Calculated properties

Crystal & Case & Theory & Remark & Result \\
\hline
otherwise H-covered Si(110) & reaction Ga(C2H5)3(g) → Ga(C2H5)2* + C2H5* (dissociative adsorption) at two bonded surface atoms (bare Si and bare Si), 1.25 nm² cell & r2SCAN+rVV10 & - & length of the newly formed Ga-Si bond in the product 2.43 Å; length of the newly formed C-Si bond in the product 1.91 Å \\
Si0.5Ge0.5(100)-(2×1):H surface (one H per dimer atom) & reaction Si-H* + GaMe3 → Si-GaMe2* + CH4 (ligand exchange on a hydrogen-ended surface), 1.22 nm² cell & r2SCAN+rVV10 & one random arrangement of the alloy & length of the newly formed Ga-Si bond in the product 2.40 Å \\